First-principles data

hexagonal WC in P-6m2 / r²SCAN / formation energy -0.2 eV/atom; vs measured: formation enthalpy -38 kJ/mol (298 K)